Crystal & Space group & Method & K$_0$ [GPa] \\
\hline
MoPt2-type Ni$_2$V & - & DFT-PBEsol & 238 \\
Al$_2$MgSe$_4$ & P-42m & PET-OMAD-S (machine-learned potential) & 40 \\